Within PBEsol+SOC, Be5Ti (P6/mmm) is found to have a heat of formation of -0.2 eV/atom.
Within PBEsol, AlBaF6 (#225) is found to have a heat of formation of -3.2 eV/atom.